crystal	case	method	remark	result
amorphous In-Zn-O with In:Zn = 2:1	In atom (bonded to 5 O; 3.66 Å from the defect) at interstitial H (charge -1; as H on metal; nearest metals In at 1.8 Å, In at 1.9 Å, Zn at 2.9 Å, In at 3.0 Å and Zn at 3.4 Å)	LAK on r2SCAN geometries	such values missed their lab check, which had only other elements; a learned potential made the glass; usually not the lowest form at this charge	quadrupole coupling C_Q of ¹¹⁵In 243 MHz
amorphous In-Ga oxide (In:Ga = 2:1)	In atom (bonded to 5 O; to 6 O without the defect; 3.67 Å from the defect) at an O vacancy (charge +2; the missing O was bonded to 1 In and 2 Ga; nearest metals Ga at 2.1 Å, In at 2.4 Å, Ga at 2.6 Å, In at 3.3 Å and In at 3.3 Å)	LAK on r2SCAN geometries	such values missed their lab check, which had only other elements; a learned potential made the glass	quadrupole coupling C_Q of ¹¹⁵In 301 MHz
amorphous In-Ga-Zn-O (In:Ga:Zn = 10:1:1)	In atom (with a share of the trapped electrons; neighbours O at 2.15, 2.23 and 2.29 Å; nearest metal Zn at 2.72 Å; 3.75 Å from the defect) at interstitial H (charge -1; as a hydroxyl; nearest metals Zn at 2.5 Å, In at 2.6 Å, In at 2.7 Å, In at 3.4 Å and In at 3.6 Å)	LAK on r2SCAN geometries	such values missed their lab check, which had only other elements; a learned potential made the glass; it may ionize in a larger cell; metals trap two of the electrons, and in HSE06 such forms are almost never as stable as charge +1; includes a lasting rearrangement of the glass	quadrupole coupling C_Q of ¹¹⁵In -289 MHz; field-gradient asymmetry η 0.40
amorphous In-Ga-Zn-O (In:Ga:Zn = 2:1:1)	In atom (bonded to 5 O; to 4 O without the defect; 3.86 Å from the defect) at interstitial H (charge -1; as H on metal; nearest metals In at 1.8 Å, In at 2.3 Å, Zn at 2.4 Å, Zn at 3.0 Å and Zn at 3.1 Å)	r2SCAN meta-GGA	such values missed their lab check, which had only other elements; a learned potential made the glass; usually not the lowest form at this charge	quadrupole coupling C_Q of ¹¹⁵In 242 MHz; field-gradient asymmetry η 0.58
amorphous In-Ga-Zn-O (In:Ga:Zn = 3:1:1)	In atom (bonded to 6 O; 3.65 Å from the defect) at an O vacancy (charge 0; the missing O was bonded to 2 In, 1 Ga and 1 Zn; nearest metals In at 1.4 Å, Ga at 1.7 Å, Zn at 2.5 Å, In at 2.5 Å and In at 3.7 Å)	LAK on r2SCAN geometries	such values missed their lab check, which had only other elements; a learned potential made the glass	quadrupole coupling C_Q of ¹¹⁵In 103 MHz
amorphous In-Ga-Zn oxide (In:Ga:Zn = 2:2:1)	In atom (bonded to 4 O; 3.69 Å from the defect) at interstitial H (charge -1; as H on metal; nearest metals In at 1.9 Å, In at 1.9 Å, Zn at 3.0 Å, Ga at 3.3 Å and In at 3.4 Å)	r2SCAN meta-GGA	such values missed their lab check, which had only other elements; a learned potential made the glass; usually not the lowest form at this charge	quadrupole coupling C_Q of ¹¹⁵In -286 MHz; field-gradient asymmetry η 0.83
amorphous In-Ga-O with In:Ga = 1:1	In atom (bonded to 6 O; 3.08 Å from the defect) at interstitial H (charge +1; as a hydroxyl; nearest metals Ga at 2.4 Å, In at 2.7 Å, Ga at 3.0 Å, Ga at 3.0 Å and In at 3.1 Å)	HSE06 on r2SCAN geometries	such values missed their lab check, which had only other elements; a learned potential made the glass	quadrupole coupling C_Q of ¹¹⁵In 184 MHz
amorphous In-Ga-Zn-O (In:Ga:Zn = 4:1:1)	In atom (bonded to 6 O; 2.38 Å from the defect) at interstitial H (charge -1; as a hydroxyl; nearest metals In at 2.4 Å, In at 2.5 Å, In at 2.8 Å, In at 2.9 Å and In at 2.9 Å)	r2SCAN meta-GGA	such values missed their lab check, which had only other elements; a learned potential made the glass; it may ionize in a larger cell; metals trap two of the electrons, and in HSE06 such forms are almost never as stable as charge +1; includes a lasting rearrangement of the glass	quadrupole coupling C_Q of ¹¹⁵In 117 MHz; field-gradient asymmetry η 0.76
amorphous InGaZnO4 (cooled at 270 K/ps)	In atom (bonded to 5 O; 3.86 Å from the defect) at an O vacancy (charge 0; the missing O was bonded to 2 In and 1 Ga; nearest metals Ga at 1.7 Å, In at 2.0 Å, In at 2.5 Å, Zn at 2.9 Å and In at 3.0 Å)	HSE06 on r2SCAN geometries	such values missed their lab check, which had only other elements; a learned potential made the glass	quadrupole coupling C_Q of ¹¹⁵In 82 MHz
amorphous In-Ga-Zn oxide (In:Ga:Zn = 3:1:2)	In atom (bonded to 5 O at 2.03 to 2.49 Å), defect-free, quenched sample 3	LAK on r2SCAN geometries	such values missed their lab check, which had only other elements; a learned potential made the glass	quadrupole coupling C_Q of ¹¹⁵In 208 MHz
amorphous In-Ga-Zn-O (In:Ga:Zn = 1:2:1)	In atom (with a share of the trapped electrons; neighbours O at 2.19, 2.25, 2.25, 2.28 and 2.31 Å; nearest metal Ga at 2.76 Å; 1.67 Å from the defect) at an O vacancy (charge 0; the missing O was bonded to 1 In, 2 Ga and 1 Zn; nearest metals Ga at 1.6 Å, In at 1.7 Å, Ga at 2.5 Å, Zn at 2.6 Å and In at 3.8 Å)	r2SCAN meta-GGA	such values missed their lab check, which had only other elements; a learned potential made the glass	quadrupole coupling C_Q of ¹¹⁵In -147 MHz; field-gradient asymmetry η 0.34
amorphous In-Ga-Zn oxide (In:Ga:Zn = 1:3:2)	In atom (bonded to 5 O at 2.03 to 2.40 Å), defect-free, quenched sample 1	r2SCAN meta-GGA	such values missed their lab check, which had only other elements; a learned potential made the glass	quadrupole coupling C_Q of ¹¹⁵In -268 MHz; field-gradient asymmetry η 0.56
amorphous In-Zn-O with In:Zn = 1:3	In atom (bonded to 5 O; to 6 O without the defect; 2.43 Å from the defect) at an O vacancy holding one H (charge +1; as H on metal; the missing O was bonded to 2 In and 2 Zn; nearest metals Zn at 1.8 Å, In at 2.2 Å, In at 2.4 Å, Zn at 2.6 Å and Zn at 3.0 Å)	HSE06 on r2SCAN geometries	such values missed their lab check, which had only other elements; a learned potential made the glass	quadrupole coupling C_Q of ¹¹⁵In -125 MHz
amorphous In-Ga-Zn oxide (In:Ga:Zn = 4:2:3)	In atom (bonded to 5 O; 3.49 Å from the defect) at interstitial H (charge -1; as a hydroxyl; nearest metals Zn at 2.5 Å, In at 2.5 Å, In at 2.5 Å, In at 2.7 Å and Zn at 2.9 Å)	HSE06 on r2SCAN geometries	such values missed their lab check, which had only other elements; a learned potential made the glass; it may ionize in a larger cell; metals trap two of the electrons, and in HSE06 such forms are almost never as stable as charge +1	quadrupole coupling C_Q of ¹¹⁵In -255 MHz
amorphous In2O3	In atom (bonded to 5 O and 1 H; to 6 O without the defect; 2.14 Å from the defect) at an O vacancy holding one H (charge +1; as H on metal; the missing O was bonded to 3 In; nearest metals In at 1.9 Å, In at 2.3 Å, In at 2.4 Å, In at 3.4 Å and In at 4.0 Å)	r2SCAN meta-GGA	such values missed their lab check, which had only other elements; a learned potential made the glass	quadrupole coupling C_Q of ¹¹⁵In -335 MHz; field-gradient asymmetry η 0.88
amorphous In-Ga-Zn-O (In:Ga:Zn = 5:1:6)	In atom (bonded to 5 O and 1 H; to 6 O without the defect; 2.30 Å from the defect) at an O vacancy holding one H (charge +1; as H on metal; the missing O was bonded to 4 In; nearest metals In at 1.9 Å, In at 2.3 Å, In at 2.3 Å, In at 2.4 Å and In at 3.8 Å)	r2SCAN meta-GGA	such values missed their lab check, which had only other elements; a learned potential made the glass	quadrupole coupling C_Q of ¹¹⁵In -264 MHz; field-gradient asymmetry η 0.53
amorphous In-Ga-Zn-O (In:Ga:Zn = 2:1:3)	In atom (bonded to 6 O; 3.48 Å from the defect) at an O vacancy holding two H (charge 0; as two H on metals; the missing O was bonded to 1 In and 2 Zn; nearest metals Zn at 2.2 Å, In at 2.2 Å, Zn at 2.4 Å, In at 2.9 Å and Zn at 3.2 Å)	r2SCAN meta-GGA	such values missed their lab check, which had only other elements; a learned potential made the glass	quadrupole coupling C_Q of ¹¹⁵In -87 MHz; field-gradient asymmetry η 0.27
amorphous In-Ga-Zn-O (In:Ga:Zn = 5:1:3)	In atom (bonded to 5 O and 1 H; to 5 O without the defect; 2.27 Å from the defect) at interstitial H (charge -1; as H on metal; nearest metals In at 1.8 Å, Zn at 1.9 Å, In at 2.3 Å, Ga at 2.5 Å and Zn at 3.4 Å)	LAK on r2SCAN geometries	such values missed their lab check, which had only other elements; a learned potential made the glass; usually not the lowest form at this charge	quadrupole coupling C_Q of ¹¹⁵In -126 MHz
amorphous In-Zn-O with In:Zn = 1:1	In atom (bonded to 5 O; 3.53 Å from the defect) at an O vacancy holding one H (charge +1; as H on metal; the missing O was bonded to 1 In and 3 Zn; nearest metals Zn at 1.7 Å, In at 2.2 Å, Zn at 2.4 Å, Zn at 2.5 Å and In at 3.3 Å)	HSE06 on r2SCAN geometries	such values missed their lab check, which had only other elements; a learned potential made the glass	quadrupole coupling C_Q of ¹¹⁵In 310 MHz
amorphous In-Ga-O with In:Ga = 3:1	In atom (bonded to 6 O; 2.88 Å from the defect) at interstitial H (charge +1; as a hydroxyl; nearest metals In at 2.4 Å, Ga at 2.7 Å, In at 2.7 Å, In at 2.8 Å and In at 2.9 Å)	LAK on r2SCAN geometries	such values missed their lab check, which had only other elements; a learned potential made the glass	quadrupole coupling C_Q of ¹¹⁵In -347 MHz
amorphous In-Ga-Zn-O (In:Ga:Zn = 1:1:2)	In atom (bonded to 6 O; 3.65 Å from the defect) at an O vacancy (charge +2; the missing O was bonded to 1 In and 3 Zn; nearest metals In at 2.1 Å, Zn at 2.3 Å, Zn at 2.5 Å, Zn at 2.8 Å and Ga at 3.4 Å)	r2SCAN meta-GGA	such values missed their lab check, which had only other elements; a learned potential made the glass	quadrupole coupling C_Q of ¹¹⁵In -288 MHz; field-gradient asymmetry η 0.51
amorphous In-Ga-Zn-O (In:Ga:Zn = 2:1:2)	In atom (bonded to 5 O; 3.65 Å from the defect) at an O vacancy holding one H (charge -1; as H on metal; the missing O was bonded to 1 In, 1 Ga and 2 Zn; nearest metals Ga at 1.5 Å, In at 1.9 Å, Zn at 2.2 Å, In at 3.0 Å and In at 3.6 Å)	r2SCAN meta-GGA	such values missed their lab check, which had only other elements; a learned potential made the glass; metals trap two of the electrons, and in HSE06 such forms are almost never as stable as charge +1	quadrupole coupling C_Q of ¹¹⁵In 258 MHz; field-gradient asymmetry η 0.26
amorphous In-Ga-O with In:Ga = 1:5	In atom (with a share of the trapped electrons; neighbours O at 2.14, 2.26, 2.36 and 2.56 Å; nearest metal Ga at 2.58 Å; 4.13 Å from the defect) at interstitial H (charge -1; as a hydroxyl; nearest metals Ga at 2.6 Å, Ga at 2.6 Å, Ga at 2.7 Å, Ga at 2.8 Å and Ga at 2.8 Å)	r2SCAN meta-GGA	such values missed their lab check, which had only other elements; a learned potential made the glass; metals trap two of the electrons, and in HSE06 such forms are almost never as stable as charge +1; includes a lasting rearrangement of the glass	quadrupole coupling C_Q of ¹¹⁵In -372 MHz; field-gradient asymmetry η 0.34